At the PET-OMAD-S (machine-learned potential) level, Mg3Sn3S2Se4 (P-3m1, trigonal) shows an elastic constant C44 of 46.08 GPa, a Poisson's ratio (Hill average) of 0.275, a longitudinal speed of sound in a polycrystal of 4.489 km/s, a transverse speed of sound in a polycrystal of 2.502 km/s and an elastic Debye temperature of 295.4 K.
According to DFT (PBEsol), GaB2As2Sb (I-4m2) has an elastic constant C44 of 85.49 GPa, a Poisson's ratio (Hill average) of 0.204, a Vickers hardness (empirical estimate) of 10.95 GPa, a longitudinal speed of sound in a polycrystal of 5.901 km/s, a transverse speed of sound in a polycrystal of 3.598 km/s and an elastic Debye temperature of 452.1 K.
According to PET-MAD-S 1.6 (machine-learned potential), In3Al3P2Sb4 (P3m1, trigonal) has an elastic constant C44 of 22.94 GPa, a Poisson's ratio (Hill average) of 0.292, a Vickers hardness (empirical estimate) of 3.841 GPa, a longitudinal speed of sound in a polycrystal of 4.309 km/s, a transverse speed of sound in a polycrystal of 2.337 km/s and an elastic Debye temperature of 252.8 K.
At the DFT (r2SCAN) level, MgCu2Ga (Fm-3m, cubic) shows an elastic constant C44 of 75.29 GPa, a Poisson's ratio (Hill average) of 0.319, a longitudinal speed of sound in a polycrystal of 4.912 km/s, a transverse speed of sound in a polycrystal of 2.531 km/s and an elastic Debye temperature of 352.4 K.
According to PET-OMat-S+D3(BJ) (machine-learned potential), Zn5S2Se2Te (R3m, rhombohedral) has an elastic constant C44 of 22.86 GPa, a Poisson's ratio (Hill average) of 0.308, a longitudinal speed of sound in a polycrystal of 4.436 km/s, a transverse speed of sound in a polycrystal of 2.336 km/s and an elastic Debye temperature of 275.9 K.
According to rigid-ion Morse (force field), Ba2SrSc4O9 (R-3m) has an elastic constant C44 of 47.66 GPa, a highest zone-centre vibration of the computed cell of 854.1 cm⁻¹, a Poisson's ratio (Hill average) of 0.288, a longitudinal speed of sound in a polycrystal of 6.595 km/s, a transverse speed of sound in a polycrystal of 3.600 km/s and an elastic Debye temperature of 490.7 K.
At the MACE-MPA-0 (machine-learned potential) level, TaNi2Si2 (I4/mmm, tetragonal) shows an elastic constant C44 of 71.45 GPa, a Poisson's ratio (Hill average) of 0.373, a longitudinal speed of sound in a polycrystal of 4.955 km/s, a transverse speed of sound in a polycrystal of 2.228 km/s and an elastic Debye temperature of 320.3 K.
At the rVV10 level, InSnTe (R-3m, rhombohedral) shows an elastic constant C44 of 8.93 GPa and a Poisson's ratio (Hill average) of 0.298.
At the DFT (PBEsol) level, Sc3Ir2Ag (P4/mmm) shows an elastic constant C44 of 66.76 GPa, a Poisson's ratio (Hill average) of 0.322, a longitudinal speed of sound in a polycrystal of 4.531 km/s, a transverse speed of sound in a polycrystal of 2.320 km/s and an elastic Debye temperature of 299.3 K.
According to PET-OMat-S (machine-learned potential), Na2ClI (I-42d) has an elastic constant C44 of 4.47 GPa, a highest zone-centre vibration of the computed cell of 187.8 cm⁻¹, a Poisson's ratio (Hill average) of 0.408, a longitudinal speed of sound in a polycrystal of 2.650 km/s, a transverse speed of sound in a polycrystal of 1.046 km/s and an elastic Debye temperature of 105.6 K.
According to PET-OMat-S (machine-learned potential), Cr7Al2 (P-3m1) has an elastic constant C44 of 77.07 GPa, a Poisson's ratio (Hill average) of 0.175, a longitudinal speed of sound in a polycrystal of 5.853 km/s, a transverse speed of sound in a polycrystal of 3.673 km/s and an elastic Debye temperature of 519.4 K.
At the PET-OMat-S+D3(BJ) (machine-learned potential) level, In2Ga3AsP4 (R3m) shows an elastic constant C44 of 32.10 GPa, a Poisson's ratio (Hill average) of 0.278, a Vickers hardness (empirical estimate) of 5.474 GPa, a longitudinal speed of sound in a polycrystal of 5.042 km/s, a transverse speed of sound in a polycrystal of 2.797 km/s and an elastic Debye temperature of 326.9 K.
At the MACE-MPA-0 (machine-learned potential) level, Sc2SeP (R-3m) shows an elastic constant C44 of 66.36 GPa, a Poisson's ratio (Hill average) of 0.204, a longitudinal speed of sound in a polycrystal of 6.110 km/s, a transverse speed of sound in a polycrystal of 3.724 km/s and an elastic Debye temperature of 454.0 K.
At the r2SCAN+rVV10 level, Ge2InSbSe5 (R3m, rhombohedral) (remark: doubtful: differences from other cells or methods may come from unequal k-meshes, smearings or other settings) shows an elastic constant C44 of 12.36 GPa.
At the PET-OMAD-S (machine-learned potential) level, ScS (P63/mmc, hexagonal) shows an elastic constant C44 of 86.63 GPa, a Poisson's ratio (Hill average) of 0.262, a longitudinal speed of sound in a polycrystal of 6.804 km/s, a transverse speed of sound in a polycrystal of 3.864 km/s and an elastic Debye temperature of 493.9 K.
According to PET-MAD-S 1.6+D3(BJ) (machine-learned potential), Cs3AuI2 (I4/mmm, tetragonal) has an elastic constant C44 of 2.19 GPa, a Poisson's ratio (Hill average) of 0.283, a longitudinal speed of sound in a polycrystal of 1.952 km/s, a transverse speed of sound in a polycrystal of 1.073 km/s and an elastic Debye temperature of 94.71 K.
According to PET-OMat-S (machine-learned potential), LaCuPdIn (R3m, rhombohedral) has an elastic constant C44 of 22.87 GPa, a Poisson's ratio (Hill average) of 0.332, a longitudinal speed of sound in a polycrystal of 3.524 km/s, a transverse speed of sound in a polycrystal of 1.768 km/s and an elastic Debye temperature of 210.1 K.
According to SevenNet-0 (machine-learned potential), Au2NiIn (I-4m2, tetragonal) has an elastic constant C44 of 2.38 GPa and a Poisson's ratio (Hill average) of 0.486.
According to DFT (PBEsol), Ag2ZnGeTe4 (I-4) has an elastic constant C44 of 23.50 GPa, a Poisson's ratio (Hill average) of 0.343, a longitudinal speed of sound in a polycrystal of 3.451 km/s, a transverse speed of sound in a polycrystal of 1.688 km/s and an elastic Debye temperature of 182.5 K.
According to PET-OMat-S (machine-learned potential), HgMg3SeTe3 (P3m1, trigonal) has an elastic constant C44 of 11.74 GPa, a Poisson's ratio (Hill average) of 0.337, a longitudinal speed of sound in a polycrystal of 3.397 km/s, a transverse speed of sound in a polycrystal of 1.684 km/s and an elastic Debye temperature of 175.3 K.
According to PET-MAD-S 1.6+D3(BJ) (machine-learned potential), Ga4TeS3 (P3m1, trigonal) has an elastic constant C44 of 10.78 GPa and a Poisson's ratio (Hill average) of 0.250.
At the MACE-MPA-0 (machine-learned potential) level, NbTiGe (P-62m, hexagonal) shows an elastic constant C44 of 122.6 GPa, a Poisson's ratio (Hill average) of 0.277, a longitudinal speed of sound in a polycrystal of 6.559 km/s, a transverse speed of sound in a polycrystal of 3.644 km/s and an elastic Debye temperature of 476.9 K.
At the PET-MAD-S 1.6 (machine-learned potential) level, Sr4BaS5 (I4/mmm, tetragonal) shows an elastic constant C44 of 26.24 GPa, a Poisson's ratio (Hill average) of 0.234, a longitudinal speed of sound in a polycrystal of 5.063 km/s, a transverse speed of sound in a polycrystal of 2.985 km/s and an elastic Debye temperature of 321.2 K.
According to MACE-MPA-0 (machine-learned potential), Ba2CoAgC (P4/mmm, tetragonal) has an elastic constant C44 of 6.38 GPa, a Poisson's ratio (Hill average) of 0.325, a longitudinal speed of sound in a polycrystal of 3.374 km/s, a transverse speed of sound in a polycrystal of 1.718 km/s and an elastic Debye temperature of 194.4 K.